Simulation summary

## GaAlSb2 in P-4m2, (112) surface
RPBE results
remark: on (112), O next to Al, H to Sb
activation barrier Ea for dissociating gaseous H₂O on the surface, calculated with the RPBE functional: 0.10 eV
activation barrier Ea for H₂O(ads) dissociation calculated with the RPBE functional: 0.74 eV
transition-state energy ETS for dissociative adsorption of H₂O with the RPBE functional: 0.10 eV
dissociative chemisorption energy of H₂O with fragments on neighbouring sites at the RPBE level: -0.81 eV

## Ti4In2ON in P-3m1, (10-10) surface
RPBE results
remark: on (10−10), with the saddle 0.07 eV below the gas
activation barrier Ea for dissociating gaseous H₂O on the surface, calculated with the RPBE functional: 0.00 eV

## BeCu₃S₄ in I-42m, tetragonal, (110) face
RPBE results
remark: on the CuBeS2 side of (110), O next to Be, H to S
activation barrier Ea for dissociating gaseous H₂O on the surface, calculated with the RPBE functional: 0.04 eV
activation barrier Ea for H₂O(ads) dissociation calculated with the RPBE functional: 0.74 eV
transition-state energy ETS for dissociative adsorption of H₂O with the RPBE functional: 0.039 eV
dissociative chemisorption energy of H₂O with fragments on neighbouring sites at the RPBE level: -0.15 eV

## Zr₂YN₃ in P-3m1, trigonal, (01-12) face
RPBE results
remark: on (01−12), with the saddle 0.35 eV below the gas
activation barrier Ea for dissociating gaseous H₂O on the surface, calculated with the RPBE functional: 0.00 eV

## Mo3Al2C in P4132, (110) surface
RPBE results
remark: on (110), next to Mo
activation barrier Ea for dissociating gaseous H₂O on the surface, calculated with the RPBE functional: 0.10 eV
activation barrier Ea for H₂O(ads) dissociation calculated with the RPBE functional: 0.74 eV
transition-state energy ETS for dissociative adsorption of H₂O with the RPBE functional: 0.10 eV
dissociative chemisorption energy of H₂O with fragments on neighbouring sites at the RPBE level: -1.23 eV

## Ti4MoC5 in I4/m, (001) surface
RPBE results
remark: on (001), O next to Ti, H to C and Ti
activation barrier Ea for dissociating gaseous H₂O on the surface, calculated with the RPBE functional: 0.35 eV
activation barrier Ea for H₂O(ads) dissociation calculated with the RPBE functional: 0.60 eV
transition-state energy ETS for dissociative adsorption of H₂O with the RPBE functional: 0.35 eV

## HfGeSe in P4/nmm, tetragonal, (001) face
RPBE results
remark: on (001), O next to Hf, H to Se
activation barrier Ea for dissociating gaseous H₂O on the surface, calculated with the RPBE functional: 1.29 eV
activation barrier Ea for H₂O(ads) dissociation calculated with the RPBE functional: 1.40 eV
transition-state energy ETS for dissociative adsorption of H₂O with the RPBE functional: 1.29 eV
dissociative chemisorption energy of H₂O with fragments on neighbouring sites at the RPBE level: 1.15 eV

## TiGaGe in Cmcm, (010) surface
RPBE results
remark: on (010), O next to Ti, H to Ge and Ti
activation barrier Ea for dissociating gaseous H₂O on the surface, calculated with the RPBE functional: 0.85 eV
activation barrier Ea for H₂O(ads) dissociation calculated with the RPBE functional: 1.10 eV
transition-state energy ETS for dissociative adsorption of H₂O with the RPBE functional: 0.85 eV

## HfTaC2 in R-3m, (10-14) surface
RPBE results
remark: on (10−14), with the saddle 0.02 eV below the gas
activation barrier Ea for dissociating gaseous H₂O on the surface, calculated with the RPBE functional: 0.00 eV

## ordered Hf₀.₅Zr₀.₅Ru in Fm-3m, cubic, (110) face
RPBE results
remark: on (110), with the saddle 0.23 eV below the gas
activation barrier Ea for dissociating gaseous H₂O on the surface, calculated with the RPBE functional: 0.00 eV

## YPt2Zn9 in I41/amd, (110) surface
RPBE results
remark: on (110), with the saddle 0.21 eV below the gas
activation barrier Ea for dissociating gaseous H₂O on the surface, calculated with the RPBE functional: 0.00 eV

## Pd13B2 in P-1, (103) surface
RPBE results
remark: on (103), next to Pd
activation barrier Ea for dissociating gaseous H₂O on the surface, calculated with the RPBE functional: 0.92 eV
activation barrier Ea for H₂O(ads) dissociation calculated with the RPBE functional: 1.15 eV
transition-state energy ETS for dissociative adsorption of H₂O with the RPBE functional: 0.917 eV
dissociative chemisorption energy of H₂O with fragments on neighbouring sites at the RPBE level: 0.28 eV